Simulation summary

Compound & Symmetry & System & Functional & Remark & Result \\
\hline
Na$_2$CuH$_3$ & Cmce, no. 64 & hydrogen monovacancy (V$_{H}$), at (0, 0.16, 0.95), Wyckoff 8f & r²SCAN with HSE06 band edges & further charges may be stable & zero-phonon line for electron capture in charge state +1 1.90 eV; structural relaxation energy after a defect of charge +1 captures an electron 0.62 eV; mean energy of the phonons coupled to electron capture by a center of charge +1 57 meV; lower bound on the electron–phonon coupling strength (Huang–Rhys S) for electron capture at defect charge +1 10.9; classical electron capture barrier ΔE$_b$ (initial charge +1) 0.65 eV; PL peak position for radiative electron capture by the +1 charge state 1.27 eV \\
Zn$_5$Te$_4$S & Imm2, no. 44 & iron-for-zinc substitution (Fe$_{Zn}$), site at 0 0 0, multiplicity 2, Wyckoff letter a & r²SCAN+rVV10 with HSE06 band edges & - & zero-phonon line for hole capture in charge state -1 1.52 eV; relaxation energy E$_{rel}$ (hole capture, initial charge -1) 0.14 eV; emission peak energy for radiative hole capture in charge state -1 1.38 eV; PL FWHM (300 K, hole capture, initial charge -1) 0.20 eV \\